First-principles data

Q: What does DFT-r2SCAN give for Mg1 Pd1 Zn1 (131) in Cmcm?
A: The surface energy per unit area is 1.1 J/m².

Task: estimate the DFT-r2SCAN result for γ-brass Au5Cd8 (310).
Answer: surface energy per unit area 0.7 J/m²

Task: estimate the DFT-r2SCAN result for Ir2 Nb1 (112) in I4_1/amd.
Answer: surface energy per unit area 2.8 J/m²

Q: What does DFT-r2SCAN give for N3 W2 (111) in Cm?
A: The surface energy per unit area is 2.3 J/m².